Simulation summary

Q: What does HSE06 ΔSCF on r2SCAN+rVV10 geometries give for a surface Ga atom (bonded to 3 O, and to O of the adsorbate; level with the adsorbate-free surface's top heavy atom) beside the adsorbed product of the step H2O → OH* + H* (H2O dissociates at a bond to H) on bare β-Ga2O3(010) (coverage 0.73 per nm²) (remark: its lab check passed, but had no case like this; the surface is metastable, as it has a lower form; the product may have lower forms)?
A: The Ga 2p3/2 binding energy shift relative to the substrate peak is 0.19 eV.